{"formula": "NO2Tl(10-10) slab", "sg": "P3121", "case": "film thickness 11.1 Å", "xc": "DFT-PBEsol", "surface energy per unit area [J/m2]": 0.10}
{"formula": "Al2O3(010) slab", "sg": "C2/c", "case": "film thickness 11.5 Å", "expt.": "Al2O3 (phase not stated): mean surface energy 0.905 J/m² (polycrystal)", "xc": "optPBE-vdW", "remark": "doubtful: it includes the strain energy of another functional's geometry", "surface energy per unit area [J/m2]": 1.80}
{"formula": "FeNi6Pd2(010) slab", "sg": "C2/m", "case": "film thickness 7.1 Å", "xc": "HSE03", "remark": "doubtful: it includes the strain energy of another functional's geometry", "surface energy per unit area [J/m2]": 1.60}
{"formula": "Zr2Co2Al", "sg": "Immm", "case": "(010) surface, 7.8 Å film", "xc": "SevenNet-l3i5 (machine-learned potential)", "surface energy per unit area [J/m2]": 2.03}
{"formula": "Cu8Ni(001) slab", "sg": "I4/mmm", "case": "film thickness 7.1 Å", "xc": "AM05", "remark": "doubtful: it includes the strain energy of another functional's geometry", "surface energy per unit area [J/m2]": 2.25}
{"formula": "FLaO3Se(100) slab", "sg": "P-1", "case": "film thickness 9.2 Å", "xc": "hybrid DFT (HSE06)", "surface energy per unit area [J/m2]": 0.37}
{"formula": "AgAlY(10-10) slab", "sg": "P-62m", "case": "film thickness 6.2 Å", "xc": "WC", "remark": "doubtful: it includes the strain energy of another functional's geometry", "surface energy per unit area [J/m2]": 1.54}
{"formula": "CuLaNiY(110) slab", "sg": "Amm2", "case": "film thickness 8.5 Å", "xc": "DFT (LDA)", "remark": "doubtful: it includes the strain energy of another functional's geometry", "surface energy per unit area [J/m2]": 1.14}
{"formula": "Co5NiCu", "sg": "R3m", "case": "(11-20) surface, 4.9 Å film", "xc": "DFT-PBEsol", "surface energy per unit area [J/m2]": 2.72}
{"formula": "AgO3Ta(100) slab", "sg": "P4/mbm", "case": "film thickness 5.5 Å", "xc": "hybrid DFT (HSE06)", "surface energy per unit area [J/m2]": 0.77}
{"formula": "HfMg2Zn3(101) slab", "sg": "P4/mmm", "case": "film thickness 12.0 Å", "xc": "DFT-PBEsol", "surface energy per unit area [J/m2]": 1.37}
{"formula": "CuGe2Pt3Sc3(10-10) slab", "sg": "P-62m", "case": "film thickness 22.7 Å", "xc": "PET-MAD-S 1.6 (machine-learned potential)", "surface energy per unit area [J/m2]": 1.88}
{"formula": "Na6CdGe2", "sg": "C2/m", "case": "(010) surface, 7.8 Å film", "xc": "DFT (r2SCAN)", "surface energy per unit area [J/m2]": 0.49}
{"formula": "Hf8Sn(100) slab", "sg": "I4/mmm", "case": "film thickness 4.7 Å", "xc": "DFT (r2SCAN)", "remark": "doubtful: it includes the strain energy of another functional's geometry", "surface energy per unit area [J/m2]": 2.10}
{"formula": "Y2GaTe", "sg": "Cmcm", "case": "(001) surface, 4.1 Å film", "xc": "r2SCAN+SOC", "remark": "doubtful: it includes the strain energy of another functional's geometry", "surface energy per unit area [J/m2]": 0.99}
{"formula": "NaLiO2", "sg": "P63/mmc", "case": "(11-20) surface, 8.2 Å film", "xc": "WC", "remark": "doubtful: it includes the strain energy of another functional's geometry", "surface energy per unit area [J/m2]": 0.85}
{"formula": "Y3PSb2", "sg": "I4/mmm", "case": "(100) surface, 8.4 Å film", "xc": "MACE-MPA-0 (machine-learned potential)", "surface energy per unit area [J/m2]": 1.01}
{"formula": "AlNi5(001) slab", "sg": "Pmmn", "case": "film thickness 9.9 Å", "xc": "MEAM (force field)", "surface energy per unit area [J/m2]": 2.13}
{"formula": "AuW(110) slab", "sg": "Pm-3m", "case": "film thickness 4.5 Å", "xc": "DFT-PBEsol", "surface energy per unit area [J/m2]": 1.49}
{"formula": "C2OTi3(010) slab", "sg": "C2/m", "case": "film thickness 13.6 Å", "xc": "r2SCAN+D3(BJ)-ATM", "surface energy per unit area [J/m2]": 2.89}
{"formula": "AlNiPdRh(110) slab", "sg": "F-43m", "case": "film thickness 8.4 Å", "xc": "DFT-PBEsol", "surface energy per unit area [J/m2]": 1.98}
{"formula": "L21 GeRu2Ti(110) slab", "case": "film thickness 6.4 Å", "xc": "DFT-PBEsol", "surface energy per unit area [J/m2]": 2.50}
{"formula": "CHf2In(11-20) slab", "sg": "R3m", "case": "film thickness 4.9 Å", "xc": "DFT-PBEsol", "surface energy per unit area [J/m2]": 2.33}
{"formula": "Co3Mo(100) slab", "sg": "Pmmn", "case": "film thickness 8.0 Å", "xc": "MS0", "remark": "doubtful: it includes the strain energy of another functional's geometry", "surface energy per unit area [J/m2]": 2.51}
{"formula": "Cd4HgS4Se(100) slab", "sg": "Imm2", "case": "film thickness 8.3 Å", "xc": "DFT (r2SCAN)", "surface energy per unit area [J/m2]": 0.39}
{"formula": "Al2BaMgSi(010) slab", "sg": "Imm2", "case": "film thickness 9.2 Å", "xc": "optB88-vdW", "remark": "doubtful: it includes the strain energy of another functional's geometry", "surface energy per unit area [J/m2]": 0.90}
{"formula": "La6NiSn2(111) slab", "sg": "Fm-3m", "case": "film thickness 5.9 Å", "xc": "PET-OMat-S (machine-learned potential)", "surface energy per unit area [J/m2]": 0.45}
{"formula": "NiTi4Zn(101) slab", "sg": "P4/mmm", "case": "film thickness 11.4 Å", "xc": "DFT (r2SCAN)", "surface energy per unit area [J/m2]": 2.26}
{"formula": "CuV5(010) slab", "sg": "Cmmm", "case": "film thickness 18.0 Å", "xc": "MACE-MPA-0 (machine-learned potential)", "surface energy per unit area [J/m2]": 2.62}
{"formula": "STeW(001) slab", "sg": "F-43m", "case": "film thickness 10.2 Å", "xc": "hybrid DFT (HSE06)", "remark": "doubtful: it includes the strain energy of another functional's geometry", "surface energy per unit area [J/m2]": 0.36}
{"formula": "AuCu3In(001) slab", "sg": "Imma", "case": "film thickness 12.7 Å", "xc": "r2SCAN+SOC", "remark": "doubtful: it includes the strain energy of another functional's geometry", "surface energy per unit area [J/m2]": 1.23}
{"formula": "GePt2SrZn(100) slab", "sg": "I-4m2", "case": "film thickness 4.3 Å", "xc": "PET-OMAD-S (machine-learned potential)", "surface energy per unit area [J/m2]": 1.01}